Simulation summary

Cs$_3$KW$_2$S$_8$ in C2/c, No. 15 was studied in HSE06+D3, where its computed least direct gap equals 3.07 eV and its density equals 3.95 g/cm³.